First-principles data

Crystal  Symmetry  Case  Theory  Remark  Formation enthalpy [eV]
InGaAsSb  P2221  neutral interstitial oxygen, 32-site supercell, all Δμ = 0 relative to the elemental phases  SevenNet-0+D3(BJ) (machine-learned potential)  -  -1.28
Ge3Sb2Se2Te4  Cm  neutral selenium on the antimony site (site 2 of 2), 33-site supercell, all Δμ = 0 relative to the elemental phases  LDA  doubtful: it includes the strain energy of another functional's geometry  0.94